When substitutional H on the O site in alpha-alumina in R-3c (substitution level 1/24) is calculated with PBE, the substitution energy is 7.92 eV.